First-principles data

Si(100)-(2×1) passivated with one H per dimer atom (two per dimer), etch step (*Ge)2(*GeH)SiF + HF(g) + H2O(g) → (*Ge)2SiF2 + *GeH2 + H2O(g) (HF breaking the Si-Ge dimer bond, with H2O as the proton's relay; Ge in place of three of the site's Si neighbours), 1.18 nm^2 surface supercell | rev-vdW-DF2//r2SCAN+rVV10 (remark: r2SCAN+rVV10 missed its lab check on barriers; a higher saddle may lie on the way; a lower path may exist; the saddle covers only a later part of the step; the saddle covers only part of the step) | reverse activation energy from the adsorbed products: 1.58 eV
α-quartz SiO2(0001) with 9.7 geminal silanols per nm², etch step (*O)2SiF2 + HF(g) → (*O)SiF3 + *OH (HF breaking the Si-O back bond, with a neighbouring group of the surface as the proton's relay), 1.44 nm² cell | ωB97M-V//r2SCAN+rVV10 with a CCSD(T) cluster correction (remark: r2SCAN+rVV10 missed its lab check on barriers; a higher saddle may lie on the way; the saddle covers only a later part of the step; the saddle covers only part of the step) | barrier height for the reverse reaction: 0.71 eV